* Si(111) with a single hydrogen atom chemisorbed on each first-layer silicon atom, etch step (*Si)SiHCl2 + HCl(g) → *SiH + SiHCl3(g) (HCl breaking the last Si-Si back bond), lateral cell size: 1.15 nm²: RPBE//r2SCAN+rVV10 (remark: r2SCAN+rVV10 missed its lab check on barriers) E_act (adsorbed reactants → TS) 1.74 eV, relative TS energy (separated reactants = 0) 1.78 eV, reverse barrier from the adsorbed products 2.56 eV, overall energy barrier (largest increase from any state to a subsequent one, including desorption) 1.78 eV
* H-covered Si(001)-2×1, with one Ga atom in the nearest like top site that isn't bonded to the site, reaction H* + H* → H2(g) (recombinative desorption) at the two atoms of one dimer (Si-H and Si-H), Ga with no H attached, in-plane cell area 2.36 nm2: HSE06-D3(BJ)//r2SCAN+rVV10 (remark: r2SCAN+rVV10 missed its lab check on barriers) activation energy barrier (E_a) 2.63 eV, reverse barrier from the adsorbed products 0.56 eV
* α-quartz SiO2(0001) with 9.7 geminal silanols per nm², etch step (*O)2SiF2 + MeOH(g) → (*O)SiF2(OCH3) + *OH (MeOH breaking the Si-O back bond), 1.44 nm² cell: RPBE//r2SCAN+rVV10 (remark: r2SCAN+rVV10 missed its lab check on barriers; a higher saddle may lie on the way) E_act (adsorbed reactants → TS) 1.65 eV, relative TS energy (separated reactants = 0) 1.34 eV, backward activation energy E_a,b 0.88 eV
* clean TiN (100) facet, reaction SiMe3(NHSiMe3) → hmds* + H* (by N-H scission, with the H going to the surface's N; SiMe3(NHSiMe3) = hexamethyldisilazane), 1.16 nm² periodic slab model: r2SCAN+rVV10 (remark: this method missed its lab check on barriers) surface reaction barrier starting from the adsorbed state 0.87 eV, E_TS − E(separated reactants) -0.13 eV